Simulation summary

* hafnium lead carbide MAX phase, spin-orbit: if heavy: the bands' velocities (r2SCAN, with PBEsol's spin-orbit correction) plasma energy in r2SCAN 4.96 eV